Calculations on a surface O atom (bonded to Si, and to Si of the adsorbate; 0.4 Å below the adsorbate-free surface's top heavy atom) beside the adsorbed product of the step O-H* + SiMe2(NMe2)2 → O-SiMe2(NMe2)* + HNMe2 on OH-terminated amorphous SiO2 (4.1 OH nm⁻²) (surface concentration Γ = 0.69 nm⁻²) with r2SCAN on r2SCAN+rVV10 geometries (remark: one small patch, and a learned potential made the glass; the surface is metastable, as it has a lower form; the product may have lower forms) yield a Q_Bader of O (ground state) of -1.63 e and a Q_Bader of O (final state, incl. core-hole charge) of -0.90 e. With r2SCAN on r2SCAN+rVV10 geometries, we obtain for a surface O atom (bonded to 2 Al, and to Hf of the adsorbate; accepting an H bond from O; level with the adsorbate-free surface's top heavy atom) beside the adsorbed product of the step O-H* + HfCl4 → O-HfCl3* + HCl on hydroxyl-covered (0001) face of alpha-Al2O3 bearing 15.3 bridged OH groups per square nanometre (surface concentration Γ = 0.73 nm⁻²) (remark: the product may have lower forms) a Q_Bader of O (ground state) of -1.46 e and a Q_Bader of O (final state, incl. core-hole charge) of -0.86 e.